With r2SCAN, we obtain for GdBaO2 (R-3m) a per-axis rms displacement of Ba atoms from equilibrium at 298 K of 0.078 Å, a per-axis rms displacement of Gd atoms from equilibrium at 298 K of 0.069 Å and a per-axis rms displacement of O atoms from equilibrium at 298 K of 0.083 Å.